Calculated properties

compound & symmetry & functional & piezoelectric d coefficient for hydrostatic loading [pC/N] & max. piezoelectric shear coefficient d_shear [pC/N] & max. thickness-shear k² [%] \\
\hline
Li2HfWN4 & Pc & r2SCAN meta-GGA & 9.7 & 28.6 & 18.4 \\
Hf₃GeO₈ & P4̄3m & r2SCAN meta-GGA & 0.0 & 9.5 & 4.3 \\